p(2×2)-reconstructed Si(100) (initially bare, buckled dimers) after an uptake of 10.2 Cl atoms nm⁻², one impact of a neutral 15 eV Ar atom, θi = 0°, b = 1.55 Å from Cl at −0.7 Å and 1.81 Å from Cl at −1.9 Å relative to the top, T_slab = 0 K, at max force on the projectile by RPBE on r²SCAN geometries (remark: not checked against measurements; one trajectory, not a mean) -> potential energy V (zero for the slab at rest with the projectile far away) 4.17 eV
β-Si3N4(0001) with 6.0 NH2 and 6.0 NH per nm², one impact of a neutral 50 eV Ar atom, incident along the normal, aimed at a point 0.1 Å from the highest Si atom, on a line that passes 0.52 Å from H 0.9 Å above the top and 0.98 Å from N at the top, slab at 0 K, at the moment of the greatest force on the projectile by r2SCAN (remark: not checked against measurements; one trajectory, not a mean) -> potential energy V (zero for the slab at rest with the projectile far away) 23.57 eV
amorphous SiO2 with fluorine, reconstructed, one impact of a neutral 50 eV Ar atom, incident 30° off normal, on a line 1.24 Å from O 2.6 Å below the top and 1.90 Å from Si 4.0 Å below the top, slab at 0 K, at peak force on the projectile by HSE06 on r²SCAN geometries (remark: not checked against measurements; one trajectory, not a mean; a learned potential made the glass) -> potential energy V (zero for the slab at rest with the projectile far away) 7.82 eV